When a Zn atom (bonded to 4 O; 2.81 Å from the defect) at an O vacancy holding one H (charge +1; as H on metal; the missing O was bonded to 3 In and 1 Zn; nearest metals In at 2.0 Å, In at 2.3 Å, In at 2.5 Å, Zn at 2.6 Å and Zn at 2.6 Å) in In-Zn-O in the amorphous phase (In:Zn at. ratio 1:1) is calculated with r²SCAN (remark: such values missed their lab check; a learned potential made the glass), the ⁶⁷Zn quadrupole coupling constant (C_Q) is -20.6 MHz and the quadrupole asymmetry parameter η is 0.59.

When C substituting for one W atom at a depth of 1.2 Å in Si-terminated tetragonal WSi2(112) (C does not stay on-site when relaxed) is calculated with RPBE on rescaled rev-vdW-DF2 geometries (remark: the same calculation in rev-vdW-DF2 missed its lab check on pure metals; a host atom moved far off its site; metastable, as a structure with a displaced host atom lies lower; reference state: metastable, as a structure with a displaced host atom lies lower), the segregation energy E_seg with respect to the same type of site at a depth of 5.1 Å (negative if this site is favoured) is -1.63 eV.